Formula & Space group & Case & Functional & Remark & Result \\
\hline
gaseous CoCp(SMe2) & - & name: (cyclopentadienyl)(dimethyl sulfide)cobalt & G0W0@ωB97X-D3(BJ)//ωB97X-D3(BJ) & not checked against measurements & binding energy of occupied level 13 (counted from the highest, with levels of like energy grouped) 12.3 eV; binding energy of occupied level 14 (counted from the highest, with levels of like energy grouped) 12.3 eV; binding energy of occupied level 15 (counted from the highest, with levels of like energy grouped) 12.8 eV; binding energy of occupied level 16 (counted from the highest, with levels of like energy grouped) 13.0 eV; binding energy of occupied level 17 (counted from the highest, with levels of like energy grouped) 13.0 eV; binding energy of occupied level 18 (counted from the highest, with levels of like energy grouped) 13.4 eV \\
Al$_2$O$_3$ film on the Al$_{0.25}$Ga$_{0.75}$N(0001) substrate & - & Ga atom (bonded to 1 O at 1.85 Å and 2 N at 1.89 Å; 2.3 Å from the defect's centre; 0.8 Å into the Al0.25Ga0.75N from the interface at the Ga face (0001) of Al0.25Ga0.75N) at an N vacancy with added F (charge +2; 1.4 Å into the Al0.25Ga0.75N from the interface at the Ga face (0001) of Al0.25Ga0.75N) in a stack & HSE06 & one small model of the interface; the glass has partly ordered & intrinsic-atomic-orbital (IAO) charge of Ga (ground state) 1.01 e \\
Ge diffusion along the coincidence interface of Cu(111) with Ti-terminated TiN(111) & - & matched at 4:3 surface cells, rotated by 30°, TiN strained by -2.4% and -2.4% & r²SCAN & this method missed its lab check; an idealized interface & migration barrier of the pair of substitutional Ge and a vacancy on Cu sites (along [-101]) 0.81 eV; migration barrier of the pair of substitutional Ge and a vacancy on Cu sites (along [1-21]) 0.81 eV \\
amorphous phase of In-Ga-Zn-O with 5:1:3 cation stoichiometry & - & Zn atom (bonded to 4 O at 1.96 to 2.00 Å), defect-free, melt-quenched sample 6 & HSE06 on r2SCAN geometries & such values missed their lab check; a learned potential made the glass & quadrupole coupling C_Q of ⁶⁷Zn 31.3 MHz \\
V_O + 2H defect close to the Al$_2$O$_3$/GaN(0001) interface & - & 2.7 Å into amorphous Al$_2$O$_3$ from interface 1 (Ga face, (0001), of GaN) & r²SCAN & one site in one model; includes a wider rearrangement of the stack; a lower structure may be missing; the passivant doesn't stay bonded at the defect; not checked against measurements & binding energy (positive if bound) relative to 2 free H atoms (Fermi level at the VBM of GaN) 4.81 eV \\
N transfer from adsorbed HfHNF to the Hf/N-terminated HfN(100) surface to give HfHF* and N* & - & - & rev-vdW-DF2 & this method missed its lab check & activation barrier from the adsorbed reactant 3.11 eV \\
hydroxyl-covered β-Ga$_2$O$_3$(010) slab with 5.8 terminal and 5.8 bridging OH per nm² of surface & - & surface Ga atom (bonded to 5 O, and to O of the adsorbate; 1.7 Å below the adsorbate-free surface's top heavy atom) beside the adsorbed product of the step O-Sn(NMe2)3* + H2O → O-Sn(NMe2)2(OH)* + HNMe2 (earlier: Sn(NMe2)4 binds at O-H and loses NMe2 as HNMe2), areal coverage of 0.73 per square nanometer & r2SCAN ΔSCF on r2SCAN+rVV10 geometries & its lab check passed, but had no case like this; the product may have lower forms & core-level Ga 2p3/2 binding-energy shift (relative to the substrate's own line) -0.10 eV; initial-state part of the Ga 2p3/2 shift (relative to the substrate's own line) -0.32 eV; final-state (screening) part of the Ga 2p3/2 shift (relative to the substrate's own line) 0.22 eV \\
bulk SnF4 & I4/mmm & etch reaction SnF4(s) + C2H6(g) → SnF3(C2H5)(g) + HF(g) & HSE06-D3(BJ)//r2SCAN+rVV10 & only r2SCAN+rVV10 has a lab check's verdict & overall reaction energy per atom removed 1.90 eV \\
reaction SiH3CH3* → CH3* + SiH3* on Si-terminated MnP-type RhSi(011) (axes b < a < c) precovered with 8.8 Cl per nm² & - & surface cell area 1.58 nm² & harmonic transition-state theory on RPBE//rev-vdW-DF2 & the saddle has no imaginary mode on a rigid slab & log10 of the backward rate constant in s⁻¹ (300 °C, per site at unit coverages) 3.2; log10 of the reaction probability per collision from the gas (300 °C, if the layer doesn't block it) -24.3 \\
indium zinc oxide (amorphous, 1 In per 1 Zn) & - & O atom (bonded to 2 In and 2 Zn; 2.76 Å from the defect) at interstitial H (charge -1; as H on metal; nearest metals Zn at 1.7 Å, Zn at 1.8 Å, Zn at 2.8 Å, Zn at 3.1 Å and In at 3.5 Å) & r²SCAN & such values missed their lab check; a learned potential made the glass; usually not the lowest form at this charge & quadrupole coupling C_Q of ¹⁷O 1.28 MHz; field-gradient asymmetry η 0.60 \\
interstitial H in amorphous In-W oxide (In:W = 5:1) & - & charge -1, as a hydroxyl whose O is bonded to In at 2.12 Å, In at 2.25 Å, In at 2.34 Å, with the next O 1.79 Å from H & r²SCAN & a learned potential made the glass; this method's wavenumbers just missed their lab check & harmonic O-H stretch wavenumber 3390 cm-1; O-H bond length 0.982 Å; Bader charge of H 0.62 e \\
the aqueous cleavage of the Si-N bond of Si(NH2)3-NHSiH3 (a cluster model of silicon nitride) by water (helped by H3PO4) & - & 3 further explicit waters, etchant at 1 mol/L, associative path & ωB97M-V/SMD//B3LYP-D4 & this method missed its lab check & Gibbs energy of the reactant complex relative to the separated reactants (25 °C) -12.7 kJ/mol; Gibbs energy of the first intermediate relative to the separated reactants (adduct, 25 °C) -14.4 kJ/mol; Gibbs energy of the second transition state relative to the separated reactants (2 H transfers, 25 °C) -7.3 kJ/mol; Gibbs energy of the second intermediate relative to the separated reactants (adduct, 25 °C) -62.9 kJ/mol; Gibbs energy of the third intermediate relative to the separated reactants (adduct, 25 °C) -37.9 kJ/mol \\
α-cristobalite SiO2(101) with 4.9 single silanols per nm² & - & band of the rock of CH3 bonded to Si (the highest in wavenumber of 3 such; 3 modes per cell) at the reacting site before the step O-SiMe3* + SiH2Cl2 → O-SiH2Cl* + SiMe3Cl (earlier: SiMe3(NMe2) binds at O-H and loses NMe2 as HNMe2), 1.6 nm² cell & rev-vdW-DF2 & not checked against measurements & infrared intensity (per cell, field normal to the surface) 35 km/mol \\
Mo diffusion along the Σ13 (31-40)[0001] symmetric tilt grain boundary in hcp Ru & - & - & RPBE & the same calculation in r2SCAN missed its lab check & energy of the substitutional Mo above the most stable state of Mo there 0.00 eV; energy of the pair of substitutional Mo and a vacancy on Ru sites above the most stable state of Mo there 1.34 eV; energy of the Mo interstitial or interstitialcy above the most stable state of Mo there 1.88 eV \\
atomic F on the Ni-terminated δ-Ni2Si(100) surface & - & axes b < a < c, the most weakly bound atom of an adsorbed layer of 5.7 F atoms/nm² (3 per cell), with the others left on the surface, most stable site & rev-vdW-DF2 & - & largest displacement of a host atom (in the cell, from all its F atoms together) 0.82 Å; strain energy of the host lattice (in the cell, from all its F atoms together) 0.72 eV \\
NH$_2$/NH-terminated a-Si$_3$N$_4$ (4.3 NH$_2$ nm⁻², 4.3 NH nm⁻²) & - & etch step (*N)3Si(OH) + H2O(g) + H2O(g) → (*N)2Si(OH)2 + *NH + H2O(g) (H2O breaking the Si-N back bond, with a second H2O as the proton's relay), at the silicon atom that originally has one 1.65 Å Si-O bond and 1.74, 1.75 and 1.77 Å Si-N bonds, losing the 1.75 Å bond, 1.16 nm² per cell & transition-state theory on HSE06-D3(BJ)//r2SCAN+rVV10 & r2SCAN+rVV10 missed its lab check on barriers; a lower path may exist; its edge-sharing tetrahedra may be unusually reactive; one patch of a glass that a learned potential made; one site of one small amorphous model; the surface is metastable, as it has a lower form & log10 of the rate constant of crossing the barrier in s⁻¹ (from the adsorbed state, 25 °C) -38.2; log10 of the rate constant of crossing the barrier in s⁻¹ (from the adsorbed state, 250 °C) -17.3; log10 of the rate constant of crossing the barrier in s⁻¹ (from the adsorbed state, 600 °C) -6.3 \\
indium gallium oxide (amorphous, 1 In per 5 Ga) & - & Ga atom (bonded to 4 O; 2.81 Å from the defect) at interstitial H (charge +1; as a hydroxyl; nearest metals Ga at 2.5 Å, Ga at 2.6 Å, In at 2.8 Å, Ga at 2.8 Å and Ga at 2.8 Å) & r²SCAN & not checked against measurements; a learned potential made the glass; includes a lasting rearrangement of the glass; without the cell's charged background, about 0.2 eV higher per unit of positive charge; with the core hole its sign may differ & initial-state Ga 1s binding-energy shift (relative to its element's mean in the defect-free film) 0.16 eV; initial-state Ga 1s binding-energy shift (relative to the same atom without the defect) 0.07 eV \\
amorphous phase of In-Ga-Zn-O with 5:1:6 cation stoichiometry & - & metal atom (of those within 4 Å) whose 1s level changes most at interstitial H (charge +1) & LAK on r2SCAN geometries & such values missed their lab check; a learned potential made the glass; some sites aren't minima in HSE06; some sites include a lasting rearrangement of the glass & size of the quadrupole coupling C_Q of ⁶⁷Zn (mean over 17 sites where that is Zn) 23.5 MHz; size of the quadrupole coupling C_Q of ⁶⁷Zn (lowest of 17 sites where that is Zn) 10.5 MHz; size of the quadrupole coupling C_Q of ⁶⁷Zn (highest of 17 sites where that is Zn) 34.9 MHz; scatter (1σ) of the size of the quadrupole coupling C_Q of ⁶⁷Zn (over 17 sites where that is Zn) 7.2 MHz \\
Si(001)-2×1 with adsorbed H on all spectator sites & - & band of the bend of SiH bonded to three Si (the higher in wavenumber of 2 such; one mode per cell) at the reacting site after the step BH3(g) → BH2* + H* (at neighbouring atoms of two dimers in one row (bare Si and bare Si)), cell area 2.4 nm² & r2SCAN+rVV10 & the product may have lower forms & harmonic wavenumber 676 cm-1; harmonic wavenumber with D in place of H 497 cm-1 \\
the reaction Ru(C6H6)(chd)* → Ru(cyclo[CH2CHCHCHCHCH])(C6H6)* + H* on Al-terminated RuAl(100) precovered with 16.1 H per nm² & - & 1.61 nm² cell, chd: 1,3-cyclohexadiene & harmonic transition-state theory on r2SCAN+rVV10//rev-vdW-DF2 & the same calculation in rev-vdW-DF2 missed its lab check on clean surfaces' barriers; any barrier to entering the layer is left out; DFT didn't follow the whole path; may be too fast, as any rise to the separated fragments isn't counted & log10 of the reaction probability per collision from the gas (300 °C, if the layer doesn't block it) -5.6 \\
dissociation of adsorbed IrCl(CO)$_3$ into adsorbed Ir(CO)$_3$ and Cl on C$_2$H$_5$-precovered Ir(111) (3.9 C$_2$H$_5$ per nm²) & - & surface cell area 1.03 nm² & harmonic transition-state theory on RPBE//rev-vdW-DF2 & the layer rearranges into a higher form than its reference, and a lower one may exist; an adsorbed state may be short-lived; it may split as it lands; the saddle has no imaginary mode on a rigid slab; may be too fast, as any rise to the separated fragments isn't counted; the reactant is unbound in this method, so this means little & log10 of the forward rate constant in s⁻¹ (200 °C) 10.6; log10 of the forward rate constant in s⁻¹ (300 °C) 11.0; log10 of the forward rate constant in s⁻¹ (400 °C) 11.2 \\
hexagonal HfB$_2$ & P6/mmm, #191 & Cl bound to the B vacancy, Cl at a site neighboring 1 B & r²SCAN & not checked against measurements & binding energy of interstitial Cl to the vacancy (positive if they attract, without zero-point energy) 6.12 eV; binding energy of interstitial Cl to the vacancy (positive if they attract, with zero-point energy) 6.15 eV \\
Ge(111), with one H on each top Ge atom & - & etch step (*Ge)SiH2(OH) + HF(g) + H2O(g) → *GeH + H2O(g) + SiH2F(OH)(g) (HF breaking the last Si-Ge back bond, with H2O as the proton's relay), 1.25 nm² cell & r2SCAN+rVV10 & - & length of the new Ge-H bond in the product 1.54 Å \\
initially bare Rh(111), after adsorbing 5.4 Br per nm² & - & 0.75 nm² cell & r2SCAN+rVV10 & from a provisional projection; r2SCAN+rVV10's magnetism here may be an artefact & mean Br-Rh ICOHP (added Br bonded to 3 Rh, in an fcc hollow) -1.69 eV; mean Br-Rh bond order ICOBI (added Br bonded to 3 Rh, in an fcc hollow) 0.27 \\